Q: What does LAK give for a neutral hafnium vacancy (site 2 of 2) in rhombohedral GaHf2C (R3m) (28-atom simulation cell, with respect to the elemental phases) (remark: doubtful: it includes the strain energy of another functional's geometry)?
A: The formation energy is 4.92 eV.

Q: What does r²SCAN+rVV10 give for a neutral Sb vacancy in Sc3Sb2S (P-3m1) (24-atom cell, from the pure elements) (remark: doubtful: it includes the strain energy of another functional's geometry)?
A: The formation energy is 3.19 eV.

Task: estimate the DFT-r2SCAN result for a neutral platinum vacancy (4-fold site) in tetragonal Pt3MnY2Si4 (P-4m2) (30-atom simulation cell, with respect to the elemental phases).
Answer: formation energy 1.54 eV

Q: What does DFT-HSE06 give for a neutral phosphorus vacancy (next to 4 In) in orthorhombic ordered In0.8Al0.2P0.4As0.6 (Imm2) (30-atom simulation cell, with respect to the elemental phases) (remark: doubtful: it includes the strain energy of another functional's geometry)?
A: The formation energy is 3.06 eV.

Q: What does SevenNet-l3i5 (machine-learned potential) give for a neutral Mo-on-Ga antisite in MoCoGa (I4mm) (27-atom cell, from the pure elements) (remark: doubtful: it relaxed to a cell whose proportions differ from the given one's by over 8%)?
A: The formation energy is 0.40 eV.

Q: What does DFT (LDA) give for a neutral gallium vacancy (next to 2 As, 1 P and 1 Sb) in orthorhombic ordered GaP0.25As0.5Sb0.25 (Amm2) (32-atom simulation cell, with respect to the elemental phases) (remark: doubtful: it includes the strain energy of another functional's geometry)?
A: The formation energy is 2.47 eV.

Q: What does r²SCAN+SOC give for the neutral palladium self-interstitial in tetragonal BiSn3Pd12 (P4/mmm) (32-atom simulation cell, with respect to the elemental phases) (remark: doubtful: it includes the strain energy of another functional's geometry)?
A: The formation energy is 3.61 eV.

Task: estimate the DFT-HSE06 result for neutral vanadium on the silicon site (next to 5 Si, 2 Ti and 3 V) in orthorhombic VTi2Si6 (C222) (36-atom simulation cell, with respect to the elemental phases) (remark: doubtful: it includes the strain energy of another functional's geometry).
Answer: formation energy 1.34 eV

Q: What does mBEEF give for a neutral zirconium vacancy in trigonal Zr6NO (P-31c) (32-atom simulation cell, with respect to the elemental phases) (remark: doubtful: it includes the strain energy of another functional's geometry)?
A: The formation energy is 3.17 eV.

Task: estimate the r²SCAN+SOC result for neutral scandium on the yttrium site (site 2 of 3) in rhombohedral Sc3Y5Sb8 (R-3m) (32-atom simulation cell, with respect to the elemental phases) (remark: doubtful: it includes the strain energy of another functional's geometry).
Answer: formation energy 0.49 eV

Task: estimate the N12 result for a neutral interstitial carbon atom in tetragonal Ru6TaTi (P4/mmm) (32-atom simulation cell, with respect to the elemental phases) (remark: doubtful: it includes the strain energy of another functional's geometry).
Answer: formation energy -1.07 eV

Q: What does DFT (LDA) give for the neutral germanium self-interstitial in rhombohedral ordered Sn0.5Ge0.5 (R3m) (32-atom supercell, Sn-rich conditions) (remark: doubtful: it includes the strain energy of another functional's geometry)?
A: The formation energy is 1.97 eV.

Task: estimate the PET-OMAD-S (machine-learned potential) result for the neutral calcium self-interstitial in monoclinic Ca2BN (C2/m) (24-atom simulation cell, with respect to the elemental phases).
Answer: formation energy 2.88 eV

Task: estimate the PET-OMat-S+D3(BJ) (machine-learned potential) result for a neutral sulfur vacancy (site 3 of 5) in trigonal ordered Hf0.2Ti0.8S2 (P-3m1) (45-atom simulation cell, with respect to the elemental phases).
Answer: formation energy 2.17 eV

Q: What does DFT-HSE06 give for a neutral thallium vacancy in tetragonal PdTl2Br4 (P4/mmm) (28-atom simulation cell, with respect to the elemental phases) (remark: doubtful: it includes the strain energy of another functional's geometry)?
A: The formation energy is 2.75 eV.

Task: estimate the SevenNet-l3i5 (machine-learned potential) result for a neutral silicon vacancy (next to 2 C) in monoclinic Ge3Si4C3 (Cm) (30-atom simulation cell, with respect to the elemental phases) (remark: doubtful: a label or description may not fit the structure that was computed).
Answer: formation energy -0.13 eV

Task: estimate the PET-OMat-S (machine-learned potential) result for neutral iron on the aluminum site in tetragonal Al2CuIr2FeTi2 (P-4m2) (32-atom simulation cell, with respect to the elemental phases).
Answer: formation energy 1.71 eV

Q: What does MACE-MPA-0 (machine-learned potential) give for neutral sodium on the titanium site in trigonal Ti2NaCl6 (P-31m) (27-atom simulation cell, with respect to the elemental phases)?
A: The formation energy is -0.89 eV.

Q: What does MACE-MPA-0 (machine-learned potential) give for a neutral sulfur vacancy (site 2 of 4) in triclinic Pb6MgS7 (P-1) (28-atom simulation cell, with respect to the elemental phases)?
A: The formation energy is 1.91 eV.

Task: estimate the DFT-PBEsol result for a neutral magnesium vacancy (next to 1 Ir, 3 Mg and 3 Pd) in trigonal Pd2IrMg6 (P-3m1) (36-atom simulation cell, with respect to the elemental phases).
Answer: formation energy 0.56 eV

Task: estimate the DFT-r2SCAN result for neutral platinum on the germanium site (9-fold site) in monoclinic PtCa2Ge2 (C2/m) (30-atom simulation cell, with respect to the elemental phases).
Answer: formation energy -0.01 eV

Task: estimate the DFT-r2SCAN result for a neutral As vacancy in Ti2NAs (P63/mmc) (32-atom cell, from the pure elements).
Answer: formation energy 2.50 eV

Task: estimate the r²SCAN+D3(BJ) result for a neutral oxygen vacancy in monoclinic K2H2VOF5 (C2/c) (44-atom simulation cell, with respect to the elemental phases).
Answer: formation energy 3.98 eV

Q: What does DFT-PBEsol give for neutral tungsten on the scandium site in cubic WScRa2O6 (Fm-3m) (40-atom simulation cell, with respect to the elemental phases)?
A: The formation energy is 5.36 eV.

Q: What does DFT (LDA) give for a neutral silicon vacancy (next to 4 Si) in rhombohedral ordered Sn0.5Ge0.125Si0.375 (R3m) (32-atom simulation cell, with respect to the elemental phases)?
A: The formation energy is 1.82 eV.

Q: What does DFT-HSE06 give for neutral indium on the phosphorus site in triclinic ordered In0.75Ga0.25P0.25As0.75 (P1) (32-atom simulation cell, with respect to the elemental phases) (remark: doubtful: it includes the strain energy of another functional's geometry)?
A: The formation energy is 2.84 eV.

Q: What does PET-OMat-S (machine-learned potential) give for a neutral interstitial carbon atom in orthorhombic W3VN4 (Pmm2) (32-atom simulation cell, with respect to the elemental phases)?
A: The formation energy is 3.77 eV.

Q: What does DFT-HSE06 give for a neutral chromium vacancy in cubic Cr4TaTi (F-43m) (24-atom simulation cell, with respect to the elemental phases) (remark: doubtful: it includes the strain energy of another functional's geometry)?
A: The formation energy is 2.85 eV.

Task: estimate the optB86b-vdW result for a neutral Bi vacancy (site 1 of 3) in Sc2Bi3SbTe9 (P1) (30-atom cell, from the pure elements) (remark: doubtful: it includes the strain energy of another functional's geometry).
Answer: formation energy 1.98 eV

Q: What does DFT-r2SCAN give for a neutral selenium vacancy (site 3 of 3) in monoclinic HgCd5S3Se3 (Cm) (36-atom simulation cell, with respect to the elemental phases)?
A: The formation energy is 3.05 eV.

Q: What does DFT-PBEsol give for neutral gallium on the indium site in trigonal ordered In0.25Ga0.75P0.5As0.5 (P3m1) (32-atom simulation cell, with respect to the elemental phases)?
A: The formation energy is -0.42 eV.

Task: estimate the PET-OMAD-S (machine-learned potential) result for a neutral germanium vacancy in tetragonal ordered Hf2Ge0.5Si0.5 (I422) (24-atom simulation cell, with respect to the elemental phases).
Answer: formation energy 3.31 eV